First-principles data

compound & symmetry & case & theory & remark & surface energy σ [J/m2] & measured \\
\hline
vacancy-ordered double perovskite Cs$_2$TiCl$_6$ & - & (111) facet, 17.6 Å film & GGA-PBEsol & - & 0.07 & - \\
ordered ZnS$_{0.5}$Se$_{0.5}$ & P3m1, #156 & (11-20) facet, 3.9 Å film & GGA-PBE & - & 0.23 & - \\
NbP & I4$_1$md, #109 & (110) facet, 3.5 Å film & PET-MAD-S 1.6+D3(BJ) (machine-learned potential) & - & 2.53 & - \\
Mg$_2$Sn$_2$As$_3$ & R3m, #160 & (11-20) facet, 4.0 Å film & PET-OMAD-S (machine-learned potential) & - & 0.45 & - \\
CdZn$_4$S$_3$Te$_2$ & R3m, #160 & (11-20) facet, 6.2 Å film & GGA-PBE & - & 0.23 & - \\
B1 CdO & - & (001) facet, 14.1 Å film & GGA-PBEsol & - & 0.68 & CdO (Fm-3m): mean surface energy 0.5 J/m² (rough surface enthalpy from heat of dissolution of powder, heat of solution calorimetry) \\
ordered GeTe$_{0.5}$Se$_{0.5}$ & R3m, #160 & (11-20) facet, 10.1 Å film & GGA-PBE & doubtful: it includes the strain energy of another functional's geometry & 0.29 & - \\
MnFe$_2$Ni$_3$ & Pmmm, #47 & (110) facet, 8.1 Å film & MEAM (force field) & - & 1.83 & - \\
LiTaO$_3$ & Cmcm, #63 & (010) facet, 3.8 Å film & GGA-PBEsol & - & 3.19 & - \\
orthorhombic Mo$_2$C & - & (010) facet, 12.0 Å film & MACE-MPA-0 (machine-learned potential) & - & 2.95 & - \\
ordered Ga$_{0.75}$Al$_{0.25}$N & C2/m, #12 & (010) facet, 6.0 Å film & PET-OMat-S (machine-learned potential) & - & 1.77 & - \\
ordered In$_{0.5}$Al$_{0.5}$N & P3m1, #156 & (11-20) facet, 5.0 Å film & DFT-LDA & doubtful: it includes the strain energy of another functional's geometry & 1.88 & - \\
L10 NiPt & - & (110) facet, 15.4 Å film & SevenNet-l3i5 (machine-learned potential) & - & 1.97 & - \\
marcasite FeTe2 & Pnnm & (001) surface, 9.6 Å film & GGA-PBEsol & - & 1.11 & - \\
Ni2Cu & I4/mmm & (100) surface, 4.9 Å film & GGA-PBE & doubtful: it includes the strain energy of another functional's geometry & 2.50 & - \\
B2 CoAl & - & (110) facet, 5.9 Å film & GGA-PBEsol & doubtful: it includes the strain energy of another functional's geometry & 2.43 & - \\